Calculated properties

Task: estimate the transition-state theory on optB88-vdW//r2SCAN+rVV10 (no better than guessing on published processes) result for the initial uptake of MoO2Cl2 after the inhibitor bis(dimethylamino)dimethylsilane (100 Pa; a full layer wherever it stays) on bare Mo(110) as against amorphous SiO$_2$ with 4.1 × 10¹⁴ OH/cm² (gas-phase precursor at a pressure of 10 Pa) (remark: r2SCAN+rVV10 missed its lab check on sticking probabilities; first steps on ideal surfaces, not a film's selectivity; one patch of a glass that a learned potential made; the slab has a lower form; this approach missed its lab check on selectivity; uptake on Mo(110) is rough).
Answer: log10 of the ratio of the uptake rate on Mo(110) to that on SiO$_2$ at 250 °C 4.6